Computed values

H₂(ads) → 2 H(ads) on Mo(321) | harmonic transition-state theory on RPBE//rev-vdW-DF2 (remark: it probably has a faster way to split) | log10 of the forward rate constant in s⁻¹ (200 °C) 13.0 | log10 of the forward rate constant in s⁻¹ (300 °C) 13.1 | log10 of the forward rate constant in s⁻¹ (400 °C) 13.1 | log10 of the backward rate constant in s⁻¹ (300 °C, per site at unit coverages) 3.7 | log10 of the reaction probability per collision from the gas (300 °C) -0.1
the reaction RuO3(OH)* → RuO4* + H* on Ru(10-11) | harmonic transition-state theory on rev-vdW-DF2 (remark: this method missed its lab check on barriers; a bond is so stretched that an adsorbate may be little more than its pieces; the barrier may be far too high, as the path may not begin at the reactant's lowest pose) | log10 of the forward rate constant in s⁻¹ (200 °C) 1.1 | log10 of the forward rate constant in s⁻¹ (300 °C) 3.3 | log10 of the forward rate constant in s⁻¹ (400 °C) 4.8